{"compound": "reduced-density amorphous InGaZnO4 (ρ = 5.24 g cm⁻³)", "system": "O atom (neighbours Ga at 1.84 Å (which has 3 O), Zn at 1.89 Å (4 O), Ga at 1.91 Å (4 O); 2.87 Å from the defect) at an O vacancy (charge +1; the missing O was bonded to 2 Ga and 1 Zn; nearest metals Ga at 1.6 Å, Ga at 1.8 Å, Zn at 2.0 Å, Zn at 3.1 Å and Ga at 3.7 Å)", "method": "HSE06 on r²SCAN geometries", "remark": "a learned potential made the glass; this form is never the stable one in HSE06", "site-projected s spin magnetisation (PAW sphere) [electrons]": 0.006, "p-projected spin density integrated over the atomic PAW sphere [electrons]": 0.055}